First-principles data

At the DFT-PBE level, rhombohedral As5 Br4 Cl1 Sr10 (R-3m) shows an atomic volume of 34 Å3/atom.

According to DFT-PBEsol, orthorhombic Ge1 O8 Sn1 Zr2 (Amm2) has a calculated band-gap energy of 1.6 eV.